According to DFT-PBEsol, layered hexagonal phase of AlN with a lutetium cation fraction of 8.33%, constrained to stay flat (epitaxially strained to the (0001) plane of the wurtzite phase at -2% biaxial strain, single Al$_{44}$Lu$_{4}$N$_{48}$ SQS) (remark: not checked against measurements) has a ΔE vs. wurtzite film of 525.4 meV per formula unit.

At the HSE06 on r²SCAN+rVV10 geometries level, layered hexagonal phase of AlN with a gadolinium cation fraction of 8.33%, constrained to stay flat (epitaxially strained to the (0001) plane of the wurtzite phase at +1% biaxial strain, single Al$_{44}$Gd$_{4}$N$_{48}$ SQS) (remark: not checked against measurements) shows a ΔE vs. wurtzite film of 351.2 meV per formula unit.

At the DFT (LDA) level, layered hexagonal phase of Al$_{0.75}$Sc$_{0.25}$N with a lanthanum cation fraction of 16.7%, constrained to stay flat (epitaxially strained to the (0001) plane of the wurtzite phase at +3% biaxial strain, single Al$_{28}$Sc$_{12}$La$_{8}$N$_{48}$ SQS) (remark: not checked against measurements) shows a ΔE vs. wurtzite film of 146.2 meV per formula unit.

At the DFT-PBEsol level, layered hexagonal phase of GaN with a boron cation fraction of 4.17%, constrained to stay flat (epitaxially strained to the (0001) plane of the wurtzite phase at +3% biaxial strain, single Ga$_{46}$B$_{2}$N$_{48}$ SQS) (remark: not checked against measurements) shows a ΔE vs. wurtzite film of 402.8 meV per formula unit.

At the DFT (LDA) level, layered hexagonal (held flat) Al0.75Sc0.25N with B on 8.33% of the cation sites (clamped to the wurtzite phase's (0001) plane at +1% biaxial strain, one quasi-random Al32Sc12B4N48 cell) (remark: not checked against measurements) shows a ΔE vs. wurtzite film of 133.2 meV per formula unit.

According to HSE06 on r²SCAN+rVV10 geometries, layered hexagonal phase of AlN with a boron cation fraction of 16.7%, constrained to stay flat (epitaxially strained to the (0001) plane of the wurtzite phase at +2% biaxial strain, single Al$_{40}$B$_{8}$N$_{48}$ SQS) (remark: not checked against measurements) has a ΔE vs. wurtzite film of 283.6 meV per formula unit.

At the r²SCAN+rVV10 level, layered hexagonal phase of ZnO with a magnesium cation fraction of 50%, constrained to stay flat (epitaxially strained to the (0001) plane of the wurtzite phase at -1% biaxial strain, single Zn$_{24}$Mg$_{24}$O$_{48}$ SQS) (remark: not checked against measurements) shows a ΔE vs. wurtzite film of 233.6 meV per formula unit.

At the HSE06 on r²SCAN+rVV10 geometries level, layered hexagonal phase of AlN with a scandium cation fraction of 8.33%, constrained to stay flat (epitaxially strained to the (0001) plane of the wurtzite phase at -2% biaxial strain, single Al$_{44}$Sc$_{4}$N$_{48}$ SQS) (remark: not checked against measurements) shows a ΔE vs. wurtzite film of 542.9 meV per formula unit.

At the r²SCAN+rVV10 level, layered hexagonal (held flat) ZnO with Mg on 66.7% of the cation sites (clamped to the wurtzite phase's (0001) plane at +1% biaxial strain, one quasi-random Mg32Zn16O48 cell) (remark: not checked against measurements) shows a ΔE vs. wurtzite film of 78.5 meV per formula unit.

According to DFT-PBEsol, layered hexagonal phase of AlN with an indium cation fraction of 33.3%, constrained to stay flat (epitaxially strained to the (0001) plane of the wurtzite phase at 0% biaxial strain, single Al$_{32}$In$_{16}$N$_{48}$ SQS) (remark: not checked against measurements) has a ΔE vs. wurtzite film of 494.1 meV per formula unit.

According to DFT (LDA), layered hexagonal phase of GaN with an indium cation fraction of 33.3%, constrained to stay flat (epitaxially strained to the (0001) plane of the wurtzite phase at +1% biaxial strain, single Ga$_{32}$In$_{16}$N$_{48}$ SQS) (remark: not checked against measurements) has a ΔE vs. wurtzite film of 475.3 meV per formula unit.

At the DFT-PBEsol level, layered hexagonal (held flat) GaN with Sc on 16.7% of the cation sites (clamped to the wurtzite phase's (0001) plane at -3% biaxial strain, one quasi-random Ga40Sc8N48 cell) (remark: not checked against measurements) shows a ΔE vs. wurtzite film of 569.2 meV per formula unit.

At the DFT-PBEsol level, layered hexagonal phase of AlN with a scandium cation fraction of 33.3%, constrained to stay flat (epitaxially strained to the (0001) plane of the wurtzite phase at 0% biaxial strain, single Al$_{32}$Sc$_{16}$N$_{48}$ SQS) (remark: not checked against measurements) shows a ΔE vs. wurtzite film of 185.4 meV per formula unit.

At the HSE06 on r²SCAN+rVV10 geometries level, layered hexagonal phase of AlN with an yttrium cation fraction of 16.7%, constrained to stay flat (epitaxially strained to the (0001) plane of the wurtzite phase at +3% biaxial strain, single Al$_{40}$Y$_{8}$N$_{48}$ SQS) (remark: not checked against measurements) shows a ΔE vs. wurtzite film of 216.9 meV per formula unit.

At the DFT (LDA) level, layered hexagonal (held flat) AlN with Sc on 27.1% of the cation sites (clamped to the wurtzite phase's (0001) plane at 0% biaxial strain, one quasi-random Al35Sc13N48 cell) (remark: not checked against measurements) shows a ΔE vs. wurtzite film of 226.5 meV per formula unit.

According to r²SCAN+rVV10, layered hexagonal phase of GaN with a lutetium cation fraction of 8.33%, constrained to stay flat (epitaxially strained to the (0001) plane of the wurtzite phase at +3% biaxial strain, single Ga$_{44}$Lu$_{4}$N$_{48}$ SQS) (remark: not checked against measurements) has a ΔE vs. wurtzite film of 373.6 meV per formula unit.